Computed values

Formula, Case, Method, Remark, "Vertical defect level above the valence band edge of amorphous Si₃N₄, charge state 0 to -1 [eV]", "E(q = -1, geometry of q = 0) − E(q = -1, relaxed geometry) [eV]", Mass-weighted displacement ΔQ between charge states 0 and -1 [amu^½ Å]
N interstitial near the SiO₂/Si₃N₄ interface, "on the a-SiO₂ side, 1.7 Å from interface 1, bonds to Si: 3 at charge +1, 2 at charge -3", hybrid DFT (HSE06), one site in one model; includes a wider rearrangement of the stack; the defect moves or rebonds away from this site; not converged with the cell's size; its depth differs with its charge; this method missed its lab check; includes rebonding, 3.77, 2.76, 18.6